Computed values

- Ag3PSe4 [Pmn2_1], point defect Cr_Ag (site 2 of 2), 1 out of 12: PBEsol net magnetic moment of the simulation cell (spin only) 4.926 Bohr magnetons, maximum atom-resolved spin moment 3.624 Bohr magnetons
- tungsten diarsenide [C2/m], neutral point defect Au_i, supercell size: 36 atoms: optB86b-vdW density of states within about 0.4 eV of the Fermi energy 0.386 states/eV per atom